Simulation summary

ZnCrF6 (R-3), (0001) surface, ending in half a plane of Zn over 3 F; r2SCAN+U; surface energy 0.36 J/m2
orthorhombic SrSnS3 (No. 62), Li-for-Sr substitution; r2SCAN with HSE06 band edges (remark: further charges may be stable); (+1/−1) CTL above the VBM 0.31 eV; (+1/−1) CTL below the CBM 1.30 eV
Y2Rh2CuSi3 (Amm2), (011) surface, ending in half a plane of Y over Rh, Si and Cu and, on the other side, ending in half a plane of Y over Y, Rh, Si and Si; DFT-r2SCAN; average surface energy 1.94 J/m2; average of the principal surface stresses (mean of both faces, tension positive) 0.6 N/m
rhombohedral BiI3 (R-3), interstitial Cu; DFT-HSE06 (remark: further charges may be stable); (+2/+1) CTL above the VBM 0.61 eV; (+2/+1) CTL below the CBM 2.48 eV; (+1/−1) CTL above the VBM 2.33 eV; (+1/−1) CTL below the CBM 0.75 eV
La2NiO4 (I4/mmm), (103) surface, ending in half a plane of O over O and La; r2SCAN+U; surface energy 1.10 J/m2
trigonal CuI (No. 164), (0001) slab, I termination above Cu, from the bulk band edges; r2SCAN+rVV10; CBM depth below vacuum 2.81 eV; vs observed: CuI (F-43m): electron affinity 3 eV
cubic ordered GaAs0.875P0.125 (No. 216), (100) slab, a half-occupied layer of Ga termination above 4 As, from the bulk band edges; DFT-HSE06; CBM depth below vacuum 3.46 eV
tetragonal SnO (No. 129), interstitial In (In_{i}) diffusion, +1 charge state; DFT-HSE06; migration barrier within the (0 0 1) plane 0.57 eV
Cd(NH3)2B6O10N2H6 (Fdd2), (110) surface, ending in H (out of NH4B2O2) over half a plane of O, B, NH3B2O2 (out of NH4B2O2) and H2O2; r2SCAN+rVV10; surface energy 0.77 J/m2
monoclinic PtP2S6 (No. 5), missing P atom, optimal growth conditions for forming the defect; r2SCAN+rVV10 with HSE06 band edges; E_f(q = +1, E_F = E_VBM) 1.31 eV; E_f(q = 0, E_F = E_VBM) 1.30 eV
Si-I, complex of substitutional Au and substitutional Te; DFT-HSE06; total magnetization for charge state q = 0 1 μ_B; total magnetization for charge state q = -1 0 μ_B
cubic K3Sb, interstitial H atom; r2SCAN+rVV10 with HSE06 band edges; no. of unpaired electrons for defect charge +1 0.00; no. of unpaired electrons for defect charge 0 1; no. of unpaired electrons for defect charge -1 0.00